First-principles data

HSE06 on r2SCAN geometries gives a Ga atom (bonded to 4 O; 3.87 Å from the defect) at interstitial H (charge -1; as H on metal; nearest metals Ga at 1.7 Å, Zn at 1.7 Å, Zn at 3.4 Å, In at 3.6 Å and Zn at 3.6 Å) in low-density a-InGaZnO4 (ρ = 4.75 g/cm³) (remark: such values missed their lab check; a learned potential made the glass; usually not the lowest form at this charge) a nuclear quadrupole coupling constant C_Q of ⁷¹Ga of 29.6 MHz.

DFT (r2SCAN) gives a Ga atom (bonded to 5 O; 2.37 Å from the defect) at interstitial H (charge +1; as a hydroxyl; nearest metals Ga at 2.4 Å, Ga at 2.7 Å, In at 2.7 Å, Zn at 2.8 Å and Ga at 2.9 Å) in a-InGaZnO (In:Ga:Zn = 2:3:1) (remark: such values missed their lab check; a learned potential made the glass) a nuclear quadrupole coupling constant C_Q of ⁷¹Ga of 14.8 MHz and an EFG asymmetry parameter η of 0.62.

HSE06 on r2SCAN geometries gives a Ga atom (bonded to 5 O; 3.44 Å from the defect) at an O vacancy holding two H (charge 0; as two H on metals; the missing O was bonded to 3 Ga; nearest metals Ga at 1.8 Å, Ga at 1.8 Å, Ga at 2.5 Å, Ga at 3.1 Å and Ga at 3.5 Å) in amorphous Ga2O3 (remark: such values missed their lab check; a learned potential made the glass) a nuclear quadrupole coupling constant C_Q of ⁷¹Ga of 14.2 MHz.

HSE06 on r2SCAN geometries gives a Ga atom (bonded to 4 O; 2.55 Å from the defect) at an O vacancy holding two H (charge 0; as two H on metals; the missing O was bonded to 2 Ga and 1 Zn; nearest metals Ga at 1.9 Å, Ga at 2.0 Å, Zn at 2.2 Å, Ga at 3.1 Å and Ga at 3.2 Å) in a-InGaZnO (In:Ga:Zn = 1:3:2) (remark: such values missed their lab check; a learned potential made the glass; the sign means little, as η is near 1) a nuclear quadrupole coupling constant C_Q of ⁷¹Ga of -9.1 MHz.